Calculated properties

When the Y2Rh2Zn(100) surface (C2/c, no. 15) (9.5 Å thick) is calculated with PBEsol, the electron work function is 3.3 eV.